DFT results

compound; case; functional; result
α-cristobalite SiO2(101) with 4.9 single silanols per nm²; recoil ejection of Si(OH) from the surface, single 25.19 eV recoil event, entire Si(OH) fragment knocked perpendicularly away from the surface, initially held by 3 Si–O bonds with its Si atom 1.59 Å lower than the highest atom, lateral cell area 1.63 nm², 0 K; r2SCAN molecular dynamics; "rise of the Si(OH) (at 58.25 fs) 3.53 Å; rise of the Si(OH) (at 71.58 fs) 4.02 Å; rise of the Si(OH) (at 86.33 fs) 4.51 Å"
β-Si3N4(0001) with 6.0 OH and 6.0 NH per nm²; recoil ejection of Si(OH) from the surface, kick along the outward normal to the group Si(OH) as a whole, which has 3 Si-N bonds to the surface and whose Si lies 1.31 Å below the highest atom, 1.50 nm² cell at 0 K, one trajectory after a recoil of 22.09 eV; r2SCAN molecular dynamics; "rise of the Si(OH) (at 59.42 fs) 3.53 Å; rise of the Si(OH) (at 72.65 fs) 4.02 Å; rise of the Si(OH) (at 87.98 fs) 4.54 Å"